Calculated properties

| Crystal | Symmetry | System | Functional | Average surface energy [J/m²] | Mean surface stress (fxx + fyy)/2 (tension positive) [N/m] |
|---|---|---|---|---|---|
| cubic Ca3AlO | Pm-3m, cubic | (111) facet, terminated by Ca3Al over O and, on the other side, terminated by O over Ca3Al | DFT (r2SCAN) | 1.08 | -0.6 |
| orthorhombic ZnSnAsP | I2_12_12_1, orthorhombic | (101) facet, terminated by P over Zn and, on the other side, terminated by Zn over As | DFT (r2SCAN) | 0.89 | 0.8 |
| hexagonal SrAgGa | P-6m2, hexagonal | (10-10) facet, terminated by Ag over Ga and, on the other side, terminated by Sr over Ga | DFT (r2SCAN) | 0.91 | 0.4 |
| HfTiCu2Si4 | P4mm | (001) surface, ending in 2 Cu over Si and Hf and, on the other side, ending in Si over Ti | DFT (r2SCAN) | 2.03 | 2.1 |
| swedenborgite (NaBe4SbO7) | - | (0001) facet, terminated by Sb over 4 O and, on the other side, terminated by Be over NaO3 | DFT (r2SCAN) | 2.53 | 0.0 |
| NbPd6Au | P4/mmm | (101) surface, ending in 2 Pd over NbPd and, on the other side, ending in PdAu over 2 Pd | DFT (r2SCAN) | 1.94 | 1.9 |
| orthorhombic CaZn2In | Pmma, orthorhombic | (101) facet, terminated by a half layer of Zn over In and, on the other side, terminated by a half layer of Zn over Ca | DFT (r2SCAN) | 0.96 | 0.8 |
| LaCuSn | P63/mmc | (0001) surface, ending in CuSn over La and, on the other side, ending in La over CuSn | DFT (r2SCAN) | 1.39 | 1.3 |
| monoclinic Zn2Fe3VO8 | C2/m, monoclinic | (100) facet, terminated by Zn over Fe2O4 and, on the other side, terminated by FeVO4 over Zn | r²SCAN+U | 1.27 | 0.3 |
| D03 Fe3Co | Fm-3m, cubic | (100) facet, terminated by 2 Fe over FeCo and, on the other side, terminated by FeCo over 2 Fe | DFT (r2SCAN) | 2.74 | 2.5 |
| monoclinic Cu2ZnSiSeS3 | Cm, monoclinic | (110) facet, terminated by a half layer of Zn over Se and, on the other side, terminated by a half layer of Zn over S | DFT (r2SCAN) | 0.58 | -0.1 |
| MgCu2-type SrAl2 | Fd-3m, cubic | (100) facet, terminated by Sr over 2 Al and, on the other side, terminated by 2 Al over Sr | DFT (r2SCAN) | 0.92 | 0.4 |
| CaYPt4Si4 | P4mm | (100) surface, ending in YPt2Si2 over CaPt2Si2 and, on the other side, ending in CaPt2Si2 over YPt2Si2 | DFT (r2SCAN) | 1.29 | 2.3 |
| tetragonal ZrNbO4 | I4_1md, tetragonal | (101) facet, terminated by a half layer of Nb over O and ZrO2 and, on the other side, terminated by a half layer of Nb over O and NbO2 | DFT (r2SCAN) | 1.29 | 0.2 |
| trigonal Ti3CrC2As2 | P3m1, trigonal | (10-12) facet, terminated by TiAs over a half layer of C, TiAs and Ti and, on the other side, terminated by a half layer of C over Cr | DFT (r2SCAN) | 1.67 | 2.0 |
| AgMn3Cr8S16 | R3m | (0001) surface, ending in Cr over Ag and, on the other side, ending in Mn over 3 S and S | DFT (r2SCAN) | 0.91 | 0.0 |